Computed values

C10H8N14Zn (P-1) by r²SCAN+rVV10 → formation energy 0.21 eV per atom